PBE0-D3(BJ)//ωB97X-D3(BJ) gives the gas-phase dissociative electron attachment e⁻ + ScCl3(SMe2) → ScCl2(SMe2)⁻ + Cl (remark: not checked against measurements; a ground state's spin is unsure) a thermodynamic threshold energy at 0 K of 4.71 eV.
HSE predicts that the [11̄0]-axis (111) symmetric tilt GB in rutile-structured TiO₂ (remark: from thin grains and few k-points, so it can be tenths of an eV off; the two grains' band edges are offset, which narrows the gap; may depend on the cell's size) has a calculated forbidden gap of 3.33 eV, a highest occupied level minus bulk valence band maximum of -0.14 eV and a lowest unoccupied state energy referenced to the bulk conduction-band minimum of 0.08 eV.
HISS + one-dimensional multiphonon theory with HSE06 coupling gives a substitutional Rh impurity at the Si site (Rh(Si)) in β-silicon nitride (space group P6₃/m) (net spin moment: 0 μB for charge +1, 1 μB for charge 0) (remark: depends on where the coupling is taken; such values missed their lab check badly, and real capture can be far faster) a direct nonradiative multiphonon hole capture cross section at room temperature, initial charge state 0 of 2e-16 cm².
PBE0-D3(BJ)//ωB97X-D3(BJ) gives the gas-phase dissociative electron attachment e⁻ + GaMe2(dmp) → GaMe(dmp) + CH3⁻ (dmp: 3-dimethylaminopropyl) (remark: not checked against measurements) a thermodynamic threshold energy at 0 K of 3.28 eV.
ωB97M-V//ωB97X-D3(BJ) predicts that gas-phase negative ion formation via e⁻ + SbOCl₃ → SbCl₃ + O⁻ (remark: not checked against measurements; unsure, as CCSD(T) disagrees) has a thermodynamic threshold energy at 0 K of 0.71 eV.
r2SCAN-D4//ωB97X-D3(BJ) predicts that the gas-phase dissociative electron attachment e⁻ + ZrCpBr2 → ZrCpBr⁻ + Br (remark: not checked against measurements; a ground state's spin is unsure) has a thermodynamic threshold energy at 0 K of 3.51 eV.
rev-vdW-DF2 predicts that the elementary step SiH₃SiH* + * → SiH₃* + SiH* on Si-terminated NiSi₂(111) (remark: this method missed its lab check) has a reaction barrier measured from the adsorbed reactant of 0.31 eV.
transition-state theory with Eckart tunneling on r2SCAN-D4//ωB97X-D3(BJ) predicts that the gas-phase protolysis MoOCl4 + (CH3)3CNH2 → MoO((CH3)3CNH)Cl3 + HCl (remark: the same calculation in ωB97M-V missed its lab check on rates) has a log10 of the high-pressure-limit rate constant (cm³ molecule⁻¹ s⁻¹) at 100 °C of -18.2, a log10 of the high-pressure-limit rate constant (cm³ molecule⁻¹ s⁻¹) at 200 °C of -17.6, a log10 of the high-pressure-limit rate constant (cm³ molecule⁻¹ s⁻¹) at 300 °C of -17.2 and a log10 of the high-pressure-limit rate constant (cm³ molecule⁻¹ s⁻¹) at 400 °C of -16.9.
r²SCAN gives an O atom (bonded to 1 In and 3 Zn; 3.19 Å from the defect) at an O vacancy (charge +2; the missing O was bonded to 1 In and 3 Zn; nearest metals Zn at 2.1 Å, In at 2.2 Å, Zn at 2.3 Å, Zn at 2.4 Å and In at 3.4 Å) in amorphous indium-zinc oxide (1:3 In:Zn) (remark: not checked against measurements; a learned potential made the glass; includes a lasting rearrangement of the glass; without the cell's charged background, about 0.2 eV higher per unit of positive charge; with the core hole its sign may differ) an initial-state O 1s core-level binding energy shift relative to the O average in the defect-free film of -0.12 eV and an initial-state O 1s core-level binding energy shift relative to the same atom in the defect-free structure of 0.31 eV.
r2SCAN+rVV10 with HSE06 band edges gives interstitial O in wurtzite CdSe (space group P63mc) (with the pure elements as reservoirs) (remark: a lower state may be missing; not checked against measurements) a formation energy ΔEf with the Fermi level at the center of the bandgap of 0.12 eV and a lowest-formation-energy charge state at midgap of 0.00 e.
r2SCAN+rVV10 predicts that a freestanding (001)-oriented antipolar Pbca ZrO₂ thin film with a thickness of 6 cation layers (ε∥ = +3% (biaxial), both faces clean, (hkl) in the 10.1 × 5.3 × 5.1 Å setting) (remark: not checked against measurements) has an ECoN in cation layer 1 from the surface (mean of both sides) of 4.7, an ECoN in cation layer 2 from the surface (mean of both sides) of 6.6 and an ECoN in cation layer 3 from the surface (mean of both sides) of 6.8.
r2SCAN+rVV10 predicts that layered hexagonal AlN alloyed with Mg and Ti (12.5% and 12.5% of the cation sublattice, respectively), flat layers imposed (fully relaxed, single Al₃₆Mg₆Ti₆N₄₈ SQS) has an Al effective coordination number of 4.6, a d_mean(Al), bond length of 1.952 angstrom, a Ti effective coordination number of 4.7, a d_mean(Ti), bond length of 1.979 angstrom, a Mg effective coordination number of 4.9 and a d_mean(Mg), bond length of 2.076 angstrom.